Calculations on the initial uptake of tricarbonyl(1,3-cyclohexadiene)ruthenium after the inhibitor pyridine (100 Pa; a layer with a one-molecule gap in each cell wherever it stays) on bare TiN(100) versus amorphous SiO2 with 4.1 OH per nm² (precursor at 10 Pa) with transition-state theory on optB88-vdW//r2SCAN+rVV10 (no better than guessing on published processes) (remark: r2SCAN+rVV10 missed its lab check on sticking probabilities; first steps on ideal surfaces, not a film's selectivity; one patch of a glass that a learned potential made; the limits are for a further step that takes 1 s or no time; the slab has a lower form; this approach missed its lab check on selectivity; uptake on SiO2 may be too low; uptake on TiN(100) may be too low) yield a lower limit of lg(r_TiN(100)/r_SiO2) at 150 °C of -18.2, a lower limit of lg(r_TiN(100)/r_SiO2) at 250 °C of -17.3, a lower limit of lg(r_TiN(100)/r_SiO2) at 350 °C of -16.7, an upper limit of the common logarithm of the ratio of the uptake rate on the (100) surface of TiN to that on SiO2 at 150 °C of -7.8, an upper limit of the common logarithm of the ratio of the uptake rate on the (100) surface of TiN to that on SiO2 at 250 °C of -4.9 and an upper limit of the common logarithm of the ratio of the uptake rate on the (100) surface of TiN to that on SiO2 at 350 °C of -4.5.